Calculated properties

Q: What does PET-OMat-S (machine-learned potential) give for a neutral Nb vacancy defect (Vac_Nb) in NbScSi4 in I4/mmm, #139 (relative to the pure elements, supercell of 24 atoms)?
A: The formation enthalpy is 2.2 eV.

Q: What does SevenNet-l3i5 (machine-learned potential) give for TiHf3C4 in R-3m, #166?
A: The formation enthalpy is -1.0 eV/atom.

Task: estimate the LAK result for Ti4NbRuC3N3 in Pm.
Answer: formation enthalpy -1.0 eV/atom

Task: estimate the r2SCAN+D3(BJ)-ATM result for Sn3ZrLa2K2O12 in I4mm, #107 (remark: doubtful).
Answer: reciprocal of the direction-averaged inverse hole effective mass 1.904 m_e

Q: What does DFT-LDA give for SnCuAu2 in P4mm, #99?
A: The volume per atom is 17 Å3/atom.

Task: estimate the PET-OMat-S (machine-learned potential) result for InAl2B3Sb3As3 in Cm, #8.
Answer: Voigt–Reuss–Hill shear modulus 31.11 GPa, VRH Young's modulus 79.55 GPa, highest Gamma-point phonon wavenumber of the calculated cell 545.0 cm-1, energy of mixing ΔE_mix (reference states: Al2InB3Sb6 and Al2InB3As6, both in space group Cm) 76.22 meV atom⁻¹, VRH Poisson's ratio 0.279 and H_V (empirical estimate) 4.698 GPa

Q: What does r2SCAN+rVV10 give for MoTaS3Se in P3m1, #156?
A: The density of electronic states g(E) within roughly 0.4 eV on either side of the Fermi level is 0.337 states/eV per atom.

Task: estimate the GGA-PBEsol result for Hf3InN4 in Pm-3m.
Answer: cell length a 4.559 angstrom